{"formula": "organosilicate glass (SiCOH) with CH3/Si = 1/3 (Si30C10O55H30 model)", "case": "reaction Si-CH3 + H2 → Si-H + CH4 of one molecule with one Si-CH3 bond, single typical site: bond length 1.83 Å, Si under attack with 3 O and 1 C neighbors, departing C with 3 H and 1 Si neighbors and angles to the bond of 110°, 111° and 112°", "xc": "r2SCAN+rVV10", "remark": "not checked against measurements; the glass is a bond-switching model", "initial-state energy (molecule next to the bond) referenced to the free gas and the bare glass [eV]": -0.01}